cubic Ta₄Fe₇Si₆ [Im-3m] / PBE / crystal density: 9.83 g/cm^3 / energy relative to competing phases: 58 meV/atom / crystal binding energy relative to isolated atoms: 6.05 eV atom⁻¹ / density of states at the Fermi level: 0.54 per eV per atom
orthorhombic UNiGa₂ [Cmcm] / r2SCAN / lowest energy among non-FM spin configurations, referenced to FM: -19 meV per magnetic atom
LaBiMn2O6 [Imm2] / PBE / net spin moment: 0.80 μB per atom
cubic LiCa₂Ga [Fm-3m] / r2SCAN / atomic volume: 26.1 Å³/atom
PbFCl-type CaHCl [P4/nmm] / HSE06 / calculated electronic band gap: 4.97 eV
orthorhombic BaZnO₂ [Pnma] / r²SCANh / calculated min. direct gap: 3.56 eV / crystal density: 6.18 g/cm^3
rhombohedral Fr₅I₃BrCl [R3m] / r²SCAN+rVV10 / atomic volume: 45.1 Å³/atom
triclinic Ca₂MnSbO₆ [P-1] / r²SCAN+U / crystal density: 5.00 g/cm^3 / energy relative to competing phases: 0 meV/atom
monoclinic Cu₂ZnB₂S₅ [P2₁] / r2SCAN / crystal density: 3.96 g/cm^3 / energy relative to competing phases: 56 meV/atom / crystal binding energy relative to isolated atoms: 4.14 eV atom⁻¹
monoclinic NaFe₂TiO₆ [C2] / r2SCAN / crystal density: 3.71 g/cm^3 / energy relative to competing phases: 114 meV/atom / crystal binding energy relative to isolated atoms: 5.27 eV atom⁻¹
NaInF4 [I41/amd] / r2SCAN / E_form: -2.88 eV atom⁻¹
cubic K₂CdNiF₆ [Fm-3m] / r2SCAN / atomic volume: 14.7 Å³/atom
Cu3Fe4ScO12 [Im-3] / r²SCAN+U / bulk modulus B: 213 GPa
triclinic SbSCl₇ [P-1] / r²SCAN+D4 / atomic volume: 28.7 Å³/atom
hexagonal LiLa₃Se₅ [P6₃/mcm] / r2SCAN / crystal density: 5.95 g/cm^3 / crystal binding energy relative to isolated atoms: 5.05 eV atom⁻¹
orthorhombic CsAuTiSe₃ [Cmcm] / r²SCAN+rVV10 (remark: the magnetic order is undecided) / net spin moment: 0.02 μB per atom
Ti8W3Rh5 [Pm-3m] / r2SCAN / atomic volume: 15.0 Å³/atom
cubic NaBa₂MnH₆ [Fm-3m] / PBE / net spin moment: 0.00 μB per atom
cubic Tl₂MgHgF₆ [Fm-3m] / r2SCAN / E_form: -2.42 eV atom⁻¹
Li3OsO4 [Fdd2] / r2SCAN / net spin moment: 0.00 μB per atom
hexagonal MgCo₃B₂ [P6₂22], no spin / r2SCAN / crystal density: 6.39 g/cm^3 / crystal binding energy relative to isolated atoms: 4.87 eV atom⁻¹ / density of states at the Fermi level: 0.868 per eV per atom
LiSrN [P42/mmc] / DD-RSH-CAM with spin-orbit coupling / calculated electronic band gap: 1.59 eV
cubic BaSrBiTaO₆ [F-43m] / r2SCAN / net spin moment: 0.00 μB per atom
ScZr2CS2 [R-3m] / r2SCAN / E_form: -1.70 eV atom⁻¹
B1 BaO / the Wannier-Mott model (on r²SCAN's masses and permittivity) / Wannier-Mott exciton binding energy: 0.304 eV / effective Bohr radius of the Mott-Wannier exciton: 6.1 Å
rhombohedral Be₃ScO₃F₃ [R3] / HSE06 / E_form: -3.24 eV atom⁻¹
tetragonal SrAl₂ [I4₁/amd] / r2SCAN / atomic volume: 27.5 Å³/atom
hexagonal LuTiVB₆ [P-6m2] / r2SCAN / atomic volume: 9.0 Å³/atom
monoclinic K₂BiBS₄ [P2₁/m] / r²SCAN+rVV10 / net spin moment: 0.00 μB per atom
monoclinic KIOF₄ [P2₁/m] / r2SCAN / E_form: -1.88 eV atom⁻¹
rhombohedral Ba₂Be₂HfO₆ [R-3m] / HSE06 / E_form: -3.07 eV atom⁻¹
AgMnCl3 [Cmcm] / r2SCAN / E_form: -1.20 eV atom⁻¹